Computed values

crystal  system  theory  remark  result
sulfur at the Σ3 (111)[1-10] symmetric tilt grain boundary in fcc copper  one impurity atom per 0.66 nm²  RPBE  only its sign in r2SCAN was checked against measurements  solute-induced change in the work of separation per solute atom in the Rice-Wang model, solute staying where cleavage leaves it (negative = embrittling) -1.29 eV
sulfur solute at the Σ3[1-10](111) symmetrical tilt grain boundary in body-centered cubic molybdenum  one impurity atom per 0.69 nm²  RPBE  only its sign in r2SCAN was checked against measurements  Rice-Wang change in work of separation per solute atom, solute at its most stable site on either fracture surface (negative if embrittling) -2.03 eV